DFT results

1. orthorhombic AlAgSSe in #24, substitutional Ge on the Al site (Ge_Al), 1 in every 8 substituted: BEEF-vdW (remark: doubtful: it includes the strain energy of another functional's geometry) substitutional energy 2.6 eV
2. tetragonal HgCd2MgTe4 in #121: HSE06 theoretical width of the largest electronic gap close to EF 1.532 eV, theoretical energy gap between occupied and unoccupied states 1.532 eV
3. trigonal V2Ag2MgBaO8 in #147: r2SCAN theoretical width of the largest electronic gap close to EF 3.263 eV, theoretical energy gap between occupied and unoccupied states 3.263 eV
4. tetragonal TiMgLi2O4 in #119, neutral O monovacancy (V_O) (6-fold site), supercell size: 40 atoms: r2SCAN net spin magnetisation per cell 2 Bohr magnetons, maximum local spin moment 0.216 Bohr magnetons
5. TlCNS in Pbcm, (010) surface, 16.7 Å film: r2SCAN E_vac − E_CBM 3.4 eV
6. tetragonal SnAu4Y in #123, (110)-oriented surface, film thickness 10.3 Å: r2SCAN surface energy σ 0.7 J/m^2
7. calcium metastannate (CaSnO3), (110) slab, thickness: approx. 12 Å, indexing: ordered cell, substitution: Sr for outermost Ca: HSE06 (remark: doubtful: the cells may differ in a second way, such as a distortion that only some of them made, so their differences needn't come from the stated change) theoretical band gap 3.5 eV
8. tetragonal GeSiO4 in #82, substitutional Al on the Ge site (Al_Ge), 1 in every 5 substituted: PBEsol substitutional energy -0.8 eV
9. monoclinic ZnK2Te2 in #15, neutral K monovacancy (V_K), 30-atom supercell, elemental reference states: HSE06 (remark: doubtful: it includes the strain energy of another functional's geometry) formation enthalpy 3.2 eV
10. MoP2 in Cmc21, Pd substituting for Mo, 1 in 12: HISS N(E) within ~0.4 eV of EF 0.116 states/eV per atom
11. orthorhombic GaBP2 in #26: r2SCAN theoretical width of the largest electronic gap close to EF 0.495 eV, theoretical energy gap between occupied and unoccupied states 0.495 eV
12. tetragonal Zn4AuAgY6 in #139: PBEsol atomic volume 22 Å³/atom